| formula | symmetry | case | method | remark | total (electronic + ionic) dielectric constant |
|---|---|---|---|---|---|
| NaS | P-1 | - | DFT-r2SCAN | - | 6.2 |
| MgCN$_2$ | R-3m | shear strain of +0.75% between the [11-20] and [1-100] directions | DFT-PBEsol | - | 8.5 |
| Cd$_2$Mg$_2$STe$_3$ | Cm | external pressure of 1.5 GPa | DFT-PBEsol | doubtful | 9.2 |
| BeK$_2$Rb$_2$AsP | R3m | - | DFT-PBEsol | doubtful | 8.5 |
| MgBa$_4$Se$_5$ | R-3m | - | DFT-r2SCAN | - | 18.3 |
| SnTiLi$_4$O$_6$ | C2/m | - | r²SCAN+D3(BJ)-ATM | - | 18.0 |
| GaAl$_4$N$_5$ | Immm | (001) plane strained biaxially by -3.6%, remaining dimensions unchanged | DFT-r2SCAN | - | 16.8 |
| Sc$_2$SrSe$_4$ | Fd-3m | - | DFT-PBEsol | - | 17.6 |